Computed values

When the ScCuSSe(100) surface in C2/m, #12 (12.4 Å film) is calculated with r2SCAN meta-GGA, the ionization energy is 4.88 eV. We ran DFT (PBEsol) on a Ta-on-Zr substitution in MgZrPtAg in F-43m, #216 (1 in 8) and found that its density of states within about 0.4 eV of the Fermi level is 0.609 states/eV per atom.